Simulation summary

| Crystal | Space group | System | Theory | Result |
|---|---|---|---|---|
| Bi-I (11-20) surface | - | 13.7-Å-thick slab | PBE | average nearest-neighbor distance 3.059 Å; slab thickness between the outermost nuclei 11.30 Å; closest atom–atom distance 3.053 Å |
| ScVB2 | Pmn21 | (100) surface, 7.6 Å film | PBEsol | average nearest-neighbor distance 2.001 Å; slab thickness between the outermost nuclei 6.641 Å; closest atom–atom distance 1.712 Å |
| rhombohedral CHfNZr (11-20) surface | R3m, rhombohedral | 6.5-Å-thick slab | PBEsol | average nearest-neighbor distance 2.134 Å; slab thickness between the outermost nuclei 4.810 Å; closest atom–atom distance 2.094 Å |
| Pt (111) surface | - | 11.5-Å-thick slab | PBE | average nearest-neighbor distance 2.796 Å; slab thickness between the outermost nuclei 9.173 Å; closest atom–atom distance 2.790 Å |
| CrB-type GeY (001) surface | - | 11.9-Å-thick slab | PBE | average nearest-neighbor distance 2.800 Å; slab thickness between the outermost nuclei 10.17 Å; closest atom–atom distance 2.579 Å |
| orthorhombic AuCuIn (001) surface | Cmcm, orthorhombic | 6.8-Å-thick slab | PBE | average nearest-neighbor distance 2.741 Å; slab thickness between the outermost nuclei 4.979 Å; closest atom–atom distance 2.652 Å |
| PdNiSi | P-62m | (10-10) surface, 21.2 Å film | PBE | average nearest-neighbor distance 2.365 Å; slab thickness between the outermost nuclei 19.93 Å; closest atom–atom distance 2.281 Å |
| wurtzite CdTe (10-10) surface | - | 8.1-Å-thick slab | PBE | average nearest-neighbor distance 2.783 Å; slab thickness between the outermost nuclei 5.943 Å; closest atom–atom distance 2.737 Å |
| monoclinic S3SeSn2 | Pm, monoclinic | sheet, N = 3 layers | PBE+D3(BJ) | average nearest-neighbor distance 2.604 Å; vertical height h between the lowest and highest atoms 14.88 Å; average interlayer spacing 5.889 Å |
| orthorhombic CoFe2Rh (001) surface | Cmcm, orthorhombic | 8.3-Å-thick slab | PBE | average nearest-neighbor distance 2.455 Å; slab thickness between the outermost nuclei 6.293 Å; closest atom–atom distance 2.365 Å |
| L12 FeNi3 (111) surface | Pm-3m, cubic | 4.0-Å-thick slab | LDA | average nearest-neighbor distance 2.358 Å; slab thickness between the outermost nuclei 1.935 Å; closest atom–atom distance 2.358 Å |
| β-GaSe | P63/mmc, hexagonal | sheet, N = 2 layers | r²SCAN+D3(BJ) | average nearest-neighbor distance 2.445 Å; vertical height h between the lowest and highest atoms 12.81 Å; average interlayer spacing 8.062 Å |
| Pt2Sn3 | P63/mmc | (0001) surface, 13.0 Å film | PBEsol | average nearest-neighbor distance 2.719 Å; slab thickness between the outermost nuclei 11.08 Å; closest atom–atom distance 2.677 Å |
| Co2Cu2Al | I4/mmm | (001) surface, 21.9 Å film | PBE | average nearest-neighbor distance 2.461 Å; slab thickness between the outermost nuclei 20.29 Å; closest atom–atom distance 2.441 Å |
| orthorhombic HfS4Ti (010) surface | Cmmm, orthorhombic | 12.6-Å-thick slab | r²SCAN | average nearest-neighbor distance 2.404 Å; slab thickness between the outermost nuclei 11.84 Å; closest atom–atom distance 2.334 Å |
| PtPdSi2 | Pmn21 | (010) surface, 16.7 Å film | PBEsol | average nearest-neighbor distance 2.413 Å; slab thickness between the outermost nuclei 15.62 Å; closest atom–atom distance 2.373 Å |
| monoclinic SSe3Ta2 | Pm, monoclinic | sheet, layer count 1 | PBE+D3(BJ) | average nearest-neighbor distance 2.528 Å; vertical height h between the lowest and highest atoms 3.419 Å; lattice parameter a 3.405 Å; b 5.906 Å |
| In3AlP4 | P3m1 | (11-20) surface, 10.2 Å film | PBEsol | average nearest-neighbor distance 2.454 Å; slab thickness between the outermost nuclei 8.745 Å; closest atom–atom distance 2.307 Å |
| AlB2-type TiB2 | P6/mmm | (11-20) surface, 9.1 Å film | PBEsol | average nearest-neighbor distance 1.925 Å; slab thickness between the outermost nuclei 7.562 Å; closest atom–atom distance 1.692 Å |
| MnP-type IrSi (100) surface | - | 16.7-Å-thick slab | PBE | average nearest-neighbor distance 2.403 Å; slab thickness between the outermost nuclei 15.61 Å; closest atom–atom distance 2.363 Å |
| GeO4Sn | - | (100) film, film thickness ca. 10 Å, Miller indices {110} in the underlying tetragonal lattice, S substitution at the outermost O positions | PBEsol | average nearest-neighbor distance 1.990 Å; vertical height h between the lowest and highest atoms 10.48 Å; substituent–host nearest-neighbor distance in the film 2.422 Å |
| rhombohedral CuOSY (11-20) surface | R3m, rhombohedral | 11.4-Å-thick slab | PBEsol | average nearest-neighbor distance 2.159 Å; slab thickness between the outermost nuclei 10.43 Å; closest atom–atom distance 2.035 Å |
| monoclinic C3Nb4Ta2 (110) surface | C2/m, monoclinic | 11.9-Å-thick slab | LDA | average nearest-neighbor distance 2.120 Å; slab thickness between the outermost nuclei 10.79 Å; closest atom–atom distance 2.040 Å |
| cubic AuSn2 (111) surface | Fm-3m, cubic | 15.4-Å-thick slab | PBEsol | average nearest-neighbor distance 2.866 Å; slab thickness between the outermost nuclei 13.33 Å; closest atom–atom distance 2.844 Å |
| monoclinic MoS2Se2W | Pm, monoclinic | sheet, N = 2 layers | r²SCAN+D3(BJ) | average nearest-neighbor distance 2.441 Å; vertical height h between the lowest and highest atoms 9.799 Å; average interlayer spacing 6.408 Å |
| PdNiSi2 | Pmn21 | (100) surface, 8.5 Å film | PBEsol | average nearest-neighbor distance 2.295 Å; slab thickness between the outermost nuclei 6.721 Å; closest atom–atom distance 2.211 Å |
| orthorhombic CuPtSn2 (010) surface | Pnnm, orthorhombic | 7.1-Å-thick slab | PBE | average nearest-neighbor distance 2.650 Å; slab thickness between the outermost nuclei 5.492 Å; closest atom–atom distance 2.627 Å |
| ZrTiO4 | C2/m | (110) surface, 3.7 Å film | r²SCAN | average nearest-neighbor distance 1.857 Å; slab thickness between the outermost nuclei 3.156 Å; closest atom–atom distance 1.775 Å |
| orthorhombic GeHfTe4 (110) surface | Cmc21, orthorhombic | 11.5-Å-thick slab | PBEsol | average nearest-neighbor distance 2.719 Å; slab thickness between the outermost nuclei 11.37 Å; closest atom–atom distance 2.571 Å |
| tetragonal CoMnV2 (110) surface | P4/mmm, tetragonal | 4.0-Å-thick slab | PBEsol | average nearest-neighbor distance 2.310 Å; slab thickness between the outermost nuclei 2.021 Å; closest atom–atom distance 2.303 Å |
| MoS8W3 | - | sheet | PBEsol | average nearest-neighbor distance 2.397 Å; vertical height h between the lowest and highest atoms 3.130 Å; lattice parameter a 6.291 Å; average distance from Mo to its 6 nearest neighbors 2.397 Å; average distance from W to its 6 nearest neighbors 2.397 Å |
| Fe2PtPd | P4/mmm | (110) surface, 7.7 Å film | PBE | average nearest-neighbor distance 2.619 Å; slab thickness between the outermost nuclei 5.843 Å; closest atom–atom distance 2.583 Å |